r2SCAN predicts that the (100) surface plane of titanium molybdenum germanide (Ti2MoGe2) [P4/mbm] (13.2-Å-thick slab) has a theoretical band gap of 0.00 eV.
HSE06 gives the (001) surface plane of cesium mercury gallium telluride (CsHg2GaTe4) [I222] (9.4-Å-thick slab) a surface energy of 0.08 J/m2.
SevenNet-0 (machine-learned potential) gives Pb substituting for Sn in Na3Sn2F6Cl [R-3c] (1 in 4) a substitution energy of 0.04 eV.
r2SCAN predicts that a chromium substitutional on iron (Cr_{Fe}) in kagome FeGe (1 in every 18 substituted) (remark: doubtful) has a net spin moment of the cell of 38.74 μB.
PBEsol gives the (110) surface plane of tin telluride (SnTe2) [Pa-3] (7.9-Å-thick slab) a mean distance to the nearest neighbour of 2.842 Å, a distance between the film's outermost nuclei of 6.488 Å and a shortest distance between two atoms of 2.732 Å.
r2SCAN gives Co4PtNi [P6/mmm] an energy of formation of -0.05 eV/atom.
r²SCAN+rVV10 gives a nickel substitutional on rhodium (Ni_{Rh}) in intermetallic Mg5RhAg [P4/mmm] (1 in every 4 substituted) a density of states within about 0.4 eV of the Fermi level of 0.404 states/eV per atom.
mBEEF gives ruthenium iridium silicide (RuIr3Si2) [Pmc2_1] a density of states within about 0.4 eV of the Fermi level of 0.486 states/eV per atom.
HSE06 gives MgCd4S3Se2 [R3m] a lattice constant a of 4.202 Å, a lattice constant c of 51.54 Å, a density of 4.601 g/cm³, a mean distance to the nearest neighbour of 2.549 Å and a shortest distance between two atoms of 2.447 Å.
r2SCAN gives Cd3SeTe2 [Cc] a lattice constant a of 7.855 Å, a lattice constant b of 13.61 Å and a lattice constant c of 7.851 Å.
PET-OMat-S (machine-learned potential) gives the (100) surface plane of hafnium vanadium nitride (Hf4VN4) [I4/m] (6.9-Å-thick slab) a surface energy of 1.66 J/m2.
HSE06 gives the (311) surface plane of L12 Ni3Fe [Pm-3m] (5.3-Å-thick slab) (remark: doubtful: it includes the strain energy of another functional's geometry) a surface energy of 2.32 J/m2.
HSE06 predicts that the (010) surface plane of barium silver vanadium sulfide (BaAg2VS4) [I222] (10.5-Å-thick slab) (remark: doubtful: the run may have ended in a false, metastable or unconverged electronic or spin state) has a theoretical band gap of 0.00 eV.
HSE06 gives the (10-10) surface plane of Cd3SSeTe [P6_3mc] (7.5-Å-thick slab) an electron affinity of 3.94 eV.
LDA predicts that intermetallic TaVCu [Cmmm] (remark: doubtful: it includes the strain energy of another functional's geometry) has an energy of formation of 0.08 eV/atom.
r2SCAN gives Co substituting for Ru in YMnRuC2 [I-4m2] (1 in 5) (remark: doubtful: it relaxed to a cell whose proportions differ from the given one's by over 8%) a substitution energy of -0.32 eV.
PET-OMat-S (machine-learned potential) gives a neutral germanium interstitial (Ge_{i}) in lanthanum gallium germanide (LaGa2Ge2) [P-3m1] (30-atom supercell, referenced to the pure elements) a defect formation energy of 0.76 eV.
PBEsol+SOC predicts that Cu substituting for Ca in scheelite-type CaMoO4 [I41/a] (1 in 4) has a net spin moment of the cell of 0.997 μB, a largest spin moment on one atom of 0.584 μB and a largest orbital moment on one atom, in size of 0.079 μB.
PBEsol gives the (11-20) surface plane of InAlBP3 [P3m1] (3.7-Å-thick slab) an electron affinity of 4.15 eV.
HSE06 gives the (100) surface plane of intermetallic Fe5Rh [C2/m] (8.6-Å-thick slab) a net moment of 2.71 μB/atom.
r2SCAN predicts that Fe substituting for Ni in NiAgAl2 [P4/mmm] (1 in 8) (remark: doubtful) has a net spin moment of the cell of 1.991 μB.
HSE06 gives a magnesium substitutional on thallium (Mg_{Tl}) in thallium mercury selenide (Tl2Hg3Se4) [C2/c] (1 in every 8 substituted) (remark: doubtful: it includes the strain energy of another functional's geometry) a substitution energy of -0.38 eV.
HSE06 gives the (11-20) surface plane of Mg2SeTe [R3m] (19.7-Å-thick slab) an electron affinity of 3.29 eV.
PET-OMat-S (machine-learned potential) predicts that a neutral interstitial hydrogen atom (H_{i}) in Rb2Ba3Cu2Sb2S10 [C2/m] (38-atom supercell, referenced to the pure elements) has a defect formation energy of 0.40 eV.